Computed values

Q: What does LAK on r²SCAN geometries give for an In atom (bonded to 5 O; 3.47 Å from the defect) at an O vacancy holding one H (charge +1; as H on metal; the missing O was bonded to 2 In and 2 Ga; nearest metals Ga at 1.9 Å, In at 2.2 Å, Ga at 2.6 Å, In at 2.8 Å and In at 3.5 Å) in InGaZnO$_{4}$ (amorphous, quench rate = 270 K/ps) (remark: such values missed their lab check, which had only other elements; a learned potential made the glass)?
A: The quadrupole coupling C_Q of ¹¹⁵In is -221 MHz.